{"compound": "fluorinated m-HfO₂(1̄11) at a coverage of 18.3 F atoms nm⁻²", "system": "surface Hf atom (bonded to 3 O and 4 F, and to F of the adsorbate; 2.0 Å below the adsorbate-free surface's top heavy atom) beside reacted SF4 (split into F3S (with no bond to the surface) and F (on Hf)), adsorption density 0.76 nm⁻²", "method": "HSE06 ΔSCF on r²SCAN+rVV10 geometries", "remark": "its lab check passed, but had no case like this; the surface is metastable, as it has a lower form; other products may be lower; less sure for a transition metal in a compound", "Hf 4f7/2 relative binding energy (substrate line set to zero) [eV]": 1.08}